First-principles data

When electrons in CaAl2Si2 (P-3m1) is calculated with r2SCAN+SOC (remark: The undoped crystal's own electrons and holes change the coefficient by 10 μV/K or more up to 10²⁰ per cm³ at 300 K, up to 10²⁰ at 600 K and up to 10²¹ at 900 K, and the second set's often at heavier doping and lower temperature too. Those values hang on the overlap, and on giving electrons and holes the same relaxation time. r2SCAN can close a real gap. HSE06 gives these bands no gap), the Seebeck coefficient α for a doping density of 1e+18/cm³ at 900 K is -40 μV K⁻¹, the Seebeck coefficient α for a doping density of 1e+19/cm³ at 900 K is -41 μV K⁻¹, the Seebeck coefficient α for a doping density of 1e+20/cm³ at 900 K is -50 μV K⁻¹ and the Seebeck coefficient α for a doping density of 1e+21/cm³ at 900 K is -70 μV K⁻¹. We ran r²SCAN on CNb2 (No. 164) and found that its plasma energy ħω_p along a is 3.0 eV and its plasma frequency ωp along c is 3.3 eV. When Au2Sn2Sr (No. 129) is calculated with r²SCAN, the percent a-axis strain at 1% volumetric strain is 0.47 and the relative change in cell parameter c (%) for a relative volume change of 1% is 0.07. We ran HSE06+SOC on electron transport in zincblende MgS and found that its maximum power factor per unit relaxation time (PF/τ) for Seebeck magnitudes ≥ 100 μV/K at 300 K is 2.1 ×10¹⁰ W/(m K² s), its maximum power factor per unit relaxation time (PF/τ) for Seebeck magnitudes ≥ 100 μV/K at 600 K is 9.8 ×10¹⁰ W/(m K² s) and its maximum power factor per unit relaxation time (PF/τ) for Seebeck magnitudes ≥ 100 μV/K at 900 K is 42 ×10¹⁰ W/(m K² s).